DFT results

Task: estimate the PET-OMat-S (machine-learned potential) result for rhombohedral nickel trialuminide (NiAl3) in R-3m.
Answer: ΔE_f -0.2 eV atom⁻¹
When NiAl3 (ε, Pnma) is measured, the formation enthalpy is -150.7 kJ/mol.